As measured, unstrained ZnSe (cubic, F-43m) has a static permittivity of 9.1 (300 K). wurtzite ZnSe (+1% equibiaxial strain in (0001)) was studied in GGA-PBE (remark: doubtful), where its ε$_{s}$ equals 10.7.